| Compound | Space group | Case | Theory | Remark | Result | measured |
|---|---|---|---|---|---|---|
| TaMoS2Se2 | - | 2D sheet | DFT-HSE06 | - | DOS near EF (about ±0.2 eV) 0.255 states/eV per atom | - |
| Ta4Os | I4/m | - | mBEEF | - | DOS near EF (about ±0.2 eV) 0.565 states/eV per atom | - |
| Cs4PtO4 | C2/m | biaxial ε∥ = -1.5%, (001) plane | OFR2 | - | DOS near EF (about ±0.2 eV) 1.275 states/eV per atom | - |
| HfTi3C2N2 | Pmmm | biaxial ε∥ = +0.5%, (001) plane | DFT-PBEsol | - | DOS near EF (about ±0.2 eV) 0.292 states/eV per atom; energy difference ΔE with respect to the unstrained lattice 0.934 meV per atom; mean in-plane normal stress in the tension-positive convention 2.975 GPa | - |
| YPt2Sn | P63/mmc | -1.5% strain applied along the [1-100] axis | MS-PBEl | - | DOS near EF (about ±0.2 eV) 0.425 states/eV per atom | - |
| Ti2NbCrC3 | Cm | - | TM | - | DOS near EF (about ±0.2 eV) 0.533 states/eV per atom | - |
| Ir7Sn | Fm-3m | +1.6% strain applied along the [110] axis | HSE12 | - | DOS near EF (about ±0.2 eV) 0.449 states/eV per atom | - |
| MoAu8 | I4/mmm | - | HISS | - | DOS near EF (about ±0.2 eV) 0.291 states/eV per atom; spin polarisation of the electronic states near the Fermi level -23.24 %; largest local spin magnetic moment μ_spin 3.151 μB | - |
| Nb5Ni2 | I4/mmm | under 16 GPa pressure | DFT-r2SCAN | - | DOS near EF (about ±0.2 eV) 0.907 states/eV per atom | - |
| A15 Nb3Ir | - | biaxial ε∥ = +1.2%, (111) plane | DFT-HSE06 | - | DOS near EF (about ±0.2 eV) 0.276 states/eV per atom | - |
| CaIrO3-type diiron trioxide | - | biaxial ε∥ = -1.2%, (010) plane | DFT-r2SCAN | - | DOS near EF (about ±0.2 eV) 0.254 states/eV per atom; spin polarisation of the electronic states near the Fermi level 50.19 %; largest local spin magnetic moment μ_spin 4.102 μB; energy difference ΔE with respect to the unstrained lattice 3.312 meV per atom; mean in-plane normal stress in the tension-positive convention -4.123 GPa | unstrained Fe2O3 (α, corundum, R-3c): ordered moment = 5 μB (for Fe, approximate, neutron diffraction) |
| Ca2Al3Ga5 | Amm2 | +3% equibiaxial strain in (010), other strain components zero | BLYP | - | DOS near EF (about ±0.2 eV) 0.237 states/eV per atom | - |
| Al2CuGeO5 | P3m1 | - | r²SCAN+rVV10 | doubtful: the cells may be in different spin or electronic states, so their differences needn't come from the stated change | DOS near EF (about ±0.2 eV) 0.391 states/eV per atom | - |
| Mg3La3Pt2Zn | P-62m | - | DFT-r2SCAN | - | DOS near EF (about ±0.2 eV) 0.627 states/eV per atom | - |
| Mn4AlC2As | P-6m2 | FM state | r²SCAN+rVV10 | - | DOS near EF (about ±0.2 eV) 0.398 states/eV per atom; spin polarisation of the electronic states near the Fermi level -24.64 %; largest local spin magnetic moment μ_spin 2.347 μB | - |
| VCr7 | I4/mmm | under 2 GPa pressure | DFT (LDA) | - | DOS near EF (about ±0.2 eV) 0.617 states/eV per atom | - |